formula, symmetry, system, method, remark, result
bixbyite In₂O₃, -, "Hf–Ga defect pair (Hf_In–Ga_In), charge +1, on the In site with 6 O at 2.18 Å and the In site with 6 O at 2.13 to 2.23 Å, atom: O with 1 Hf at 2.06 Å, 1 Ga at 2.13 Å and 2 In at 2.28 to 2.29 Å, 2.1 Å from the defect", PBEsol ΔSCF on r2SCAN geometries, such values missed their lab check, ΔEB(O 1s) relative to the perfect crystal 0.39 eV
amorphous-phase Ga₂O₃, -, "O atom (neighbours Ga at 1.83 Å (which has 4 O), Ga at 1.86 Å (4 O), Ga at 1.96 Å (6 O); 3.93 Å from the defect) at an O vacancy with one H 2.4 Å away (charge -1; as H on metal; the missing O was bonded to 4 Ga; the metals nearest to the vacant site are Ga at 1.2 Å, Ga at 1.5 Å, Ga at 3.2 Å, Ga at 3.4 Å and Ga at 3.4 Å)", HSE06 ΔSCF on r2SCAN geometries, "not checked against measurements; a learned potential made the glass; metals trap two of the electrons; without the cell's charged background, about 0.2 eV higher per unit of positive charge", O 1s core-level binding energy shift relative to the O average in the defect-free film -0.57 eV
α-Al₂O₃, R3̄c, "Zr–Mg defect pair (Zr_Al–Mg_Al), charge 0, atom: O with 2 Al at 1.81 to 1.91 Å, 1 Zr at 1.95 Å and 1 Mg at 2.13 Å, 2.0 Å from the defect", PBEsol ΔSCF on r2SCAN geometries, such values missed their lab check, ΔEB(O 1s) relative to the perfect crystal -0.09 eV
W(001)/o-Hf₀.₅Zr₀.₅O₂/W(001) capacitor with an excess of 6.0 O/nm², -, "O atom (bonded to 1 Zr at 2.12 Å, 2 W at 2.15 to 2.17 Å and 1 La at 2.53 Å; bonded to the added La; 1.5 Å outside the electrode's outer plane that the polarization points towards) at La on Zr's site (2.7 Å into the orthorhombic Hf0.5Zr0.5O2 from the electrode's outer plane that the polarization points towards) in a stack", r2SCAN ΔSCF, "atoms' shifts narrowly missed their lab check; one small model of the interface; the stack has a lower, rebuilt form; includes a wider rearrangement of the stack", O 1s core-level shift relative to the same atom in the defect-free structure 0.45 eV